Calculated properties

According to r²SCAN, substitutional gallium on an ruthenium site in a-Ru46W28N26 (averaged over sites) (remark: a learned potential made the glass) has a Bader effective charge of Ga, positive for electron loss of 0.53 e, a Bader atomic volume of Ga of 11.3 Å3, a Ga magmom of 0 μB and a NN distance around Ga of 2.13 Å.
According to r²SCAN on PBEsol geometries, amorphous Ti30Si45N25 (melt-quenched) (remark: a learned potential made the glass) has a Fermi-level density of states of 0.41 states/(eV atom).
According to DD-r²SCAN, a complex of germanium on the gallium site and nitrogen on the oxygen site in beta-Ga2O3 (space group C2/m) (lowest formation energy configuration for each q) (remark: the pair may not be bound; not checked against measurements) has a relaxation volume ΔV_rel of the +2 charge state, Fermi energy at the valence band edge of 1.7 Å3, a ΔV_rel (q = +2, EF = EC) of 16.1 Å3, a dE_f/dε_∥ ((001) biaxial strain, tension positive, charge state +2, EF = E_VBM) of -144 meV/% and a strain derivative of the defect formation energy under uniaxial tension along [100], charge state +2, Fermi level at the VBM of -92 meV/%.
At the r²SCAN on r²SCAN+rVV10 geometries level, a C atom (bonded to 3 H and C; C-C 1.53 Å; one of 3 alike) of intact adsorbed SiH3(NiPr2) on GaN(10-10) (clean surface) (coverage 1.01 × 10¹⁴ cm⁻²) (remark: at best metastable, as a reacted form is lower) shows a Bader effective charge of carbon in the ground state of -0.03 e, a Bader atomic charge q(C) in the core-hole final state, hole charge counted of -1.13 e, an extra electrons in the adsorbate's Bader volumes with the core hole relative to the ground state (overestimate of charge transfer) of 0.15 and an initial-state C 1s CLS range over like atoms (max − min) of 0.13 eV.
At the r²SCAN on r²SCAN+rVV10 geometries level, a Pca2_1 HfO2 (100) slab in vacuum (6 cation layers) (polar axis c, 1×2 cell, bare, doped with 1 Y for Hf and 1 interstitial H per 51 Å² cell, dopants in the middle layers) (remark: not checked against measurements; the doped film is only metastable) shows an E_sol relative to bixbyite Y2O3 and H2O (taken up) and monoclinic HfO2 (given off) of 0.278 eV per Y and an absolute difference in vacuum-level step between the doped and undoped films of 0.24 eV.
At the r²SCAN on r²SCAN+rVV10 geometries level, tellurium-doped 2H-MoSe2 (P63/mmc) at a doping level of 3.2×10²⁰ atoms/cm³ (1% Se-site substitution) (neutral dopants periodically arranged in the layered bulk, cell fixed to the undoped r2SCAN+rVV10 one, spin-orbit interaction omitted) (remark: not checked against measurements) shows an impurity potential seen by electrons 0.00 eV from EC at a crystal momentum transfer of 0.76 Å⁻¹ (rms matrix element × V_cell) of 7 eV Å³.
At the r²SCAN+rVV10 level, the removal of one surface atom as SiF4(g) on α-quartz SiO2(10-10) with 7.6 vicinal silanols per nm², after adsorbing 4.6 HF per nm² (surface unit cell of 1.31 nm²) (remark: not checked against measurements; an upper bound) shows an energy of removal at the most favourable site found, using surface ligands where any are needed of 2.93 eV.
According to PBE0-D3(BJ)//ωB97X-D3(BJ), the gas-phase oxidative addition Ru(CH3)Cp(CO) + Cl2 → Ru(CH3)CpCl2(CO) (remark: the same calculation in ωB97M-V missed its lab check on transition metals' reaction enthalpies) has an enthalpy of reaction at 298 K of -255.5 kJ mol⁻¹.
According to r²SCAN, an ordered alloy with Ag substituting for 1 of 16 Ru atoms in Ru (space group P63/mmc) (cell formula Ru15Ag, SG P-6m2, charge 0, tensile axis [0001], other σij = 0) (remark: run without spin, though a magnetic state lies lower at the highest stress) has a transverse strain ε⊥ orthogonal to [2-1-10] and the load under an applied tensile strain of 1% of -0.2 %, a transverse strain ε⊥ orthogonal to [2-1-10] and the load under an applied tensile strain of 2.5% of -0.6 %, a transverse strain ε⊥ orthogonal to [2-1-10] and the load under an applied tensile strain of 5% of -1.0 %, a transverse strain ε⊥ orthogonal to [2-1-10] and the load under an applied tensile strain of 7.5% of -1.5 %, a transverse strain ε⊥ orthogonal to [2-1-10] and the load under an applied tensile strain of 8.8% of -1.7 % and a transverse strain ε⊥ orthogonal to [2-1-10] and the load under an applied tensile strain of 10% of -1.9 %.
At the HSE06 ΔSCF level, a Hf atom (bonded to 4 O at 1.92 to 2.27 Å and 1 Si at 2.81 Å; 2.0 Å from the defect's centre; 1.6 Å into the amorphous HfSiO4 from the interface) at an O vacancy (charge 0; 2.8 Å into the amorphous HfSiO4 from the interface) in a stack of HfSiO4 on Si(001) (remark: atoms' shifts narrowly missed their lab check; one small model of the interface; includes a wider rearrangement of the stack; atoms move off their sites; the frozen core made Hf's shifts 21% too large in test molecules) shows a ΔBE(Hf 4f) vs. the interior mean of defect-free amorphous HfSiO4 of -1.05 eV.
According to LAK on r²SCAN geometries, an O atom (bonded to 3 Ga; 3.16 Å from the defect) at an O vacancy (charge 0; the missing O was bonded to 1 Ga and 2 Zn; nearest metals Ga at 1.5 Å, Zn at 1.6 Å, Zn at 1.7 Å, Zn at 3.5 Å and Zn at 3.6 Å) in amorphous Ga-Zn oxide (Ga:Zn = 1:1) (remark: such values missed their lab check; a learned potential made the glass) has a ¹⁷O quadrupolar coupling constant C_Q of 5.55 MHz.
At the r²SCAN with half a core hole level, an O atom (neighbours Ga at 1.96 Å (which has 4 O), In at 2.22 Å (5 O), In at 2.27 Å (5 O), In at 2.30 Å (6 O); 2.42 Å from the defect) at an O vacancy (charge +2; the missing O was bonded to 4 In; nearest metals In at 2.2 Å, In at 2.4 Å, In at 2.6 Å, Ga at 2.7 Å and In at 2.8 Å) in amorphous In-Ga-Zn-O (In:Ga:Zn = 2:3:1) (1 eV line broadening, absolute energy scale set by the measured peak of ZnO) (remark: not checked against measurements; a learned potential made the glass) shows an O K-edge XANES peak height (absolute cross section, peak 1 of 4) of 1.63 Mb, an O K-edge XAS intensity at the top of peak 2 of 4 (as a cross section) of 0.74 Mb, an O K-edge absorption cross section at the 3rd of 4 peaks of 0.51 Mb and an O K-edge XAS peak cross-section (peak 4 of 4) of 0.51 Mb.
According to LAK with a full core hole on r²SCAN geometries, an O atom (neighbours Ga at 1.85 Å (which has 4 O), Zn at 1.97 Å (3 O), Zn at 2.06 Å (3 O), Zn at 2.09 Å (5 O); 2.75 Å from the defect) at an O vacancy (charge 0; the missing O was bonded to 1 Ga and 2 Zn; nearest metals Ga at 1.5 Å, Zn at 1.6 Å, Zn at 2.0 Å, Ga at 3.1 Å and Zn at 3.6 Å) in amorphous Ga-Zn oxide (Ga:Zn = 1:2) (remark: such values missed their lab check; a learned potential made the glass) has a defect-induced shift of the same atom's O K-edge onset of -0.55 eV and an O K-edge XAS spectral centroid relative to that of the same atom in the absence of the defect of 0.00 eV.
According to rev-vdW-DF2, the reaction MoH2Cp2* + O* → MoH2(Cp)* + cyclo[CH(O)CHCHCHCH]* on Mo(321) precovered with 10.8 O per nm² (1.67 nm² surface supercell) (remark: the barrier may be far too high, as the path may not begin at the reactant's lowest pose; the layer rearranges into a higher form than its reference, and a lower one may exist; the barrier may be too low, as DFT didn't follow the whole path; DFT didn't follow the whole path) has a Mo–C distance in the transition state, breaking bond of 2.54 Å, a C-O bond length in the transition state (forming bond) of 1.73 Å, an abs(ν_imag) at the TS, rigid slab of 338 cm^-1, a net Bader charge of the adsorbate at the transition state of -1.66 e and a zero-point vibrational energy correction to the forward reaction barrier of 0.01 eV.
According to r²SCAN, a Ga atom (bonded to 4 O; 3.38 Å from the defect) at interstitial H (charge -1; as H on metal; nearest metals Ga at 1.6 Å, Ga at 2.9 Å, In at 2.9 Å, In at 3.0 Å and Ga at 3.2 Å) in amorphous ternary oxide containing indium and gallium in a mole ratio of 3 to 1 (remark: such values missed their lab check; a learned potential made the glass; usually not the lowest form at this charge) has a ⁷¹Ga C_Q of 24.6 MHz and a quadrupolar asymmetry parameter ηQ of 0.28.
At the r²SCAN level, a complex of germanium on the zirconium site and germanium on the zirconium site in baddeleyite (ZrO2) (lowest formation energy configuration for each q) (remark: not checked against measurements) shows a P_min (q = 0), lowest principal value of the elastic dipole tensor Pij (P > 0 for expansion) of -18.8 eV, a middle principal value of the elastic dipole tensor Pij at q = 0 (positive = expands the crystal) of -10.6 eV and an elastic dipole tensor, max. principal value (q = 0, > 0 for expansion) of 3.2 eV.
According to ωB97M-V//r²SCAN+rVV10, the reaction Zr(TMEDA)* + 4 F* → Zr vacancy + ZrF4(TMEDA)(g) (TMEDA = tetramethylethylenediamine) at a top Zr atom (originally bonded to 6 F) on glassy ZrF4 (surface unit cell of 1.39 nm²) (remark: not checked against measurements; one site of one small amorphous model) has a desorption energy of the volatile etch product of 3.60 eV.
According to r²SCAN-D4/SMD//B3LYP-D4, aqueous-phase scission of the indium–arsenic bond in In(OH)2(H2O)-AsH2 (a molecular model for InAs) by the OH⁻ ion (2 additional explicit water molecules, 1 M etchant, hydrolysis) (remark: this method missed its lab check; includes the metal's uptake of water; the metal may hold too few waters) has a ΔG of the reactant complex vs. separated reactants (25 °C) of -49.1 kJ mol⁻¹, a ΔG(INT) relative to reactants at infinite separation, bond broken, no new group other than water on the metal, 25 °C of 48.3 kJ mol⁻¹, a ΔG(separated reactants → TS2) at 25 °C (H transfer) of 51.1 kJ mol⁻¹ and a Gibbs free energy of the product complex relative to the separated reactants at 25 °C of 3.2 kJ mol⁻¹.
At the r²SCAN+rVV10 level, the band of the Ga-O stretch of O bonded to Ga and W (one mode per cell) at the reacting site before the step O-H* + O-WF5* → (O)2WF4* + HF (earlier: WF6 binds at O-H and loses F as HF) on amorphous InGaZnO4 with 6.9 OH per nm² (1.2 nm² cell) (remark: such values missed their lab check in r2SCAN+rVV10; one small patch, and a learned potential made the glass; less sure, as it couples to atoms that were held) shows a harmonic normal-mode frequency of 457 cm^-1.
At the r²SCAN on r²SCAN+rVV10 geometries level, a surface Ti atom (bonded to 8 Si, and to O of the adsorbate; 0.2 Å above the adsorbate-free surface's top heavy atom) beside intact adsorbed MoOCl4 on bare C54-TiSi2(001) (coverage 0.64 per nm²) (remark: the thin slab distorts; the surface is metastable, as it has a lower form; partly dissociated, with a bond stretched by over 18%; at best metastable, as a reacted form is lower) shows a Bader effective charge of titanium in the ground state of 1.53 e, a Bader atomic charge q(Ti) in the core-hole final state, hole charge counted of 1.14 e, a site-resolved Ti spin moment in the electronic ground state of 0.00 μB and a local spin moment of Ti in the presence of the core hole of 1.27 μB.
According to r²SCAN, a complex of titanium on the hafnium site and hydrogen in an interstitial position in orthorhombic HfO2 (space group Pca21) (charge +2, C1 symmetry, local vibrational mode: the 2nd highest of 3, a bend or wag of H across its bond to O) has a mode frequency (harmonic) of 982 cm^-1 and an ω_harm (¹⁶O→¹⁸O, one O at 0.97 Å from defect H) of 980 cm^-1.
According to PBEsol ΔSCF on r²SCAN+rVV10 geometries, an O atom (bonded to H and C, and to Pt of the surface) of intact adsorbed MeOH on clean (111) surface of platinum (coverage 0.94 × 10¹⁴ cm⁻²) (remark: not checked against measurements) has a core-level O 1s binding-energy shift (relative to O bonded to H and C in gaseous MeOH, after adding the adsorbate-free surface's work function) of -0.81 eV.
According to r²SCAN+rVV10, a parallel bilayer of GaSe-type AlSe on SnS2 in AbC CaaC stacking (atomic planes listed from the bottom, A/B/C for anions, layers strained to share one in-plane unit cell) (remark: not checked against measurements) has an energy relative to AbC AbbA stacking of 67.13 meV per unit cell, an interlayer spacing d (between the facing atomic planes) of 3.870 Å and a dipole potential step (upper vacuum relative to lower vacuum) of 10.0 mV.
According to r²SCAN, B on W's site in amorphous W39Si23N38 (mean over sites) (remark: not checked against measurements; a learned potential made the glass; some hops differ from the host atom's; only 1 site gave a value; sites were chosen for an easy hop of the host's atom) has a vacancy binding energy, Eb, with a neighbouring W vacancy (positive if attractive) of 0.15 eV and a relative activation energy for vacancy hopping vs W (barrier difference less binding) of -0.19 eV.